BAs$_{3}$N in P312 / DFT-HSE06 / calculated band gap 1.45 eV
LiBiCl$_{4}$ in P2$_{1}$/c / DFT-r2SCAN / calculated band gap 3.82 eV
Zr$_{5}$Pb$_{2}$B$_{8}$ in P3m1 / DFT-r2SCAN / calculated band gap 0.00 eV
La4ZrN5 in C2/m / DFT-r2SCAN / calculated band gap 0.00 eV
CaNi$_{2}$O$_{2}$ in I4$_{1}$/amd / DFT-r2SCAN / calculated band gap 0.00 eV
Zr12Si8SeS3 in P-1 / DFT-r2SCAN / calculated band gap 0.00 eV
Ag$_{3}$TaSe$_{4}$ in I$\bar{4}$2m / DFT-HSE06 / calculated band gap 1.59 eV
Ba6BiAl(BO3)6 in P-3m1 / DFT-HSE06 / calculated band gap 4.28 eV
Cu$_{4}$O$_{3}$(O$_{2}$) in C2 / r²SCAN+U+rVV10 / calculated band gap 1.18 eV
Ac4SiP2Se in P4/mmm / DFT-HSE06 / calculated band gap 0.00 eV
La$_{3}$IrO$_{6}$ in R$\bar{3}$ / DD-r²SCANH with spin-orbit coupling / calculated band gap 3.71 eV
MoCrAl4 in F222, no spin / DFT-r2SCAN / calculated band gap 0.00 eV
mercury(II) metavanadate in Pbca / DFT-HSE06 / calculated band gap 3.41 eV
Mg2MnFe2H10 in P1 / DFT-r2SCAN / calculated band gap 1.09 eV
CsAcTe$_{2}$ in R$\bar{3}$m / DFT-HSE06 / calculated band gap 2.52 eV
AlNbN$_{2}$ in P6$_{3}$/mmc / r²SCANh / calculated band gap 1.53 eV
Ta$_{5}$Au$_{4}$C$_{3}$ in R$\bar{3}$m / DFT-r2SCAN / calculated band gap 0.00 eV
Na$_{3}$Mg$_{4}$CdOF$_{11}$ in Pm / DFT-HSE06 / calculated band gap 4.69 eV
Ca$_{2}$TiO$_{4}$ in Pbam / DFT-HSE06 / calculated band gap 4.33 eV
Pt$_{7}$RhO$_{15}$Cl in R3 / B3LYP / calculated band gap 1.06 eV
Tl2Ba2O3 in R-3m / r²SCAN+rVV10 / calculated band gap 2.20 eV
CaMgS$_{2}$ in Pmma / DFT-HSE06 / calculated band gap 3.81 eV
Hg2Cd3TeS4 in I-4m2 / DFT-HSE06 / calculated band gap 0.67 eV
Cs2MgGeSe4 in I-42m / HSE06+D3 / calculated band gap 3.00 eV
Ga$_{2}$SeS in P6$_{3}$mc, start: r²SCAN / GW (G0W0 from r²SCAN) / calculated band gap 2.55 eV
K$_{2}$Ti$_{2}$S$_{5}$ in C2/c / r²SCANh / calculated band gap 2.11 eV
Ga$_{2}$Al$_{4}$O$_{9}$ in P$\bar{3}$c1 / DFT-HSE06 / calculated band gap 6.62 eV
Li$_{6}$Zr$_{2}$O$_{7}$ in C2/c / DFT-HSE06 / calculated band gap 5.71 eV
KBaScMoO$_{6}$ in F$\bar{4}$3m / HSEsol / calculated band gap 3.06 eV
IrAsSe in P2$_{1}$ / DFT-HSE06 / calculated band gap 1.66 eV
MgSc$_{2}$SnO$_{6}$ in R$\bar{3}$ / DFT-HSE06 / calculated band gap 5.71 eV
TiB$_{31}$CN$_{31}$ in R3m / DFT-HSE06 / calculated band gap 4.51 eV